First-principles data

According to GGA-PBEsol, Cd2OTe [I-42d] ((001) in-plane biaxial strain of +3%, no out-of-plane cell relaxation) (remark: without LO-TO splitting) has a highest optical phonon frequency at Γ of 360 cm⁻¹.

At the r²SCAN level, NaInSnO4 [I-4] shows an E_form of -1.60 eV atom⁻¹.

At the DFT-LDA level, InSiS3 [C2/m] (remark: doubtful) shows a hole effective mass (harmonic mean over directions) of 0.764 m_e.

According to GGA-PBEsol, CsSbS2 [R-3m] has a stiffness matrix element C13 of 29.28 GPa, a stiffness matrix element C33 of 82.36 GPa, a stiffness matrix element C44 of 27.23 GPa, a Voigt-Reuss-Hill Poisson ratio ν_VRH of 0.262, a polycrystalline longitudinal elastic wave velocity v_l of 4.001 km/s and a transverse wave speed c_T in a polycrystalline solid of 2.271 km/s.

At the SCAN level, monoclinic AlNbO4 (remark: doubtful: it includes the strain energy of another functional's geometry) shows an E_form of -3.19 eV atom⁻¹.

At the HSE level, K2BaO2 [P-3m1] shows a ρ of 3.773 g/cc, a mean nearest-neighbour (NN) spacing of 2.647 Å, an a of 4.087 Å, a lattice parameter c of 7.531 Å and a mean bond length between the K site and its 4 nearest neighbours of 2.774 Å.

According to PET-OMat-S (machine-learned potential), Ti2Au [I4/mmm] has an average volume per atom of 17.2 Å³/atom.

At the HSE level, ZrGeO4 [Cmmm] (-0.8% (010) biaxial strain) shows an a of 6.453 Å, a b lattice parameter of 6.676 Å, a lattice parameter c of 3.035 Å, a ρ of 5.788 g/cc, a mean nearest-neighbour (NN) spacing of 1.919 Å and a distance from germanium to the closest atom in its first coordination shell of 1.859 Å.

At the PET-OMat-S (machine-learned potential) level, Mg5ScPd3Zn3 [Imm2] shows a lowest ω_opt(Γ) (< 0 if imaginary) of 11.87 cm⁻¹.

According to HSE, YVO4 [I41/amd] has a calculated band-gap energy of 4.44 eV. When it is measured, the optical gap is 4.0 eV (approximate absorption edge).

At the SG4 level, Ga3AlP2Sb2 [R3m] (in the unit cell of Ga3AlP2As2) shows an electronic density of states near the Fermi level (within about 0.2 eV) of 0.097 states/eV per atom.

According to GGA-PBEsol, Ag3Tl3Te4Se2 [C2/m] has a polycrystalline longitudinal elastic wave velocity v_l of 3.038 km/s, a transverse wave speed c_T in a polycrystalline solid of 1.493 km/s and an elastic Debye temperature θ_D of 169.3 K.

According to HSE, NaBiTi2O6 [R3] (in the unit cell of NaBiHf2O6) has a lowest ω_opt(Γ) (< 0 if imaginary) of -27.04 cm⁻¹.

At the GGA-PBEsol level, PdPtH6 [R-3] ((10-10) in-plane biaxial strain of +1.6%, no out-of-plane cell relaxation) (remark: without LO-TO splitting) shows a highest optical phonon frequency at Γ of 1997 cm⁻¹.

According to PET-OMAD-S (machine-learned potential), Mg3Hf2Zr4In3 [P-1] has a Hill shear modulus of 34.99 GPa, a modulus of elasticity (Hill average) of 91.92 GPa, an ω_max(Γ) of the simulation cell of 267.7 cm⁻¹, a mixing energy relative to MgZr2In and MgHf2In in the P4/mmm structure of -1.849 meV/atom, a Voigt-Reuss-Hill Poisson ratio ν_VRH of 0.314 and a polycrystalline longitudinal elastic wave velocity v_l of 4.135 km/s.

According to r²SCAN, TaNb3As2P2 [Cm] (-2.4% (001) biaxial strain) has an a of 11.79 Å, a b lattice parameter of 3.306 Å, a lattice parameter c of 6.936 Å, a ρ of 8.571 g/cc, a mean nearest-neighbour (NN) spacing of 2.530 Å and a distance from niobium to the closest atom in its first coordination shell of 2.501 Å.

According to optPBE-vdW, AuInSn [Ima2] has an average volume per atom of 24.4 Å³/atom.

At the PET-OMat-S (machine-learned potential) level, ScAu4Sn [P6/mmm] (remark: without LO-TO splitting) shows a highest optical phonon frequency at Γ of 197 cm⁻¹.

According to M06-SX, SnSi3 [P-6m2] (+1% uniaxial strain along [0001]) has an electronic density of states near the Fermi level (within about 0.2 eV) of 0.066 states/eV per atom.

According to r²SCAN, TaRh2 [Cmmm] (-0.8% (001) biaxial strain) has a distance from tantalum to the furthest atom in its first coordination sphere of 2.991 Å and a strain perpendicular to the (001) plane of 0.804 %.

According to GGA-PBEsol, ZrWSn2Se8 [C2/m] has a bulk modulus of 30 GPa.

According to GGA-PBEsol, RbMgTlF4 [I4mm] (+2.4% biaxial strain in the (001) plane, other dimensions held) has an elastic strain energy of 6.222 meV/atom and an average of the two in-plane principal stresses (tension taken as positive) of 2.383 GPa.

According to r²SCAN, Na2BaO2 [P-3m1] has an electron band mass of 0.39 m_e.

At the GGA-PBEsol level, AgAl5 [P-62m] shows a c-axis resistivity–mean free path product of 5.354 10⁻¹⁶ Ω m².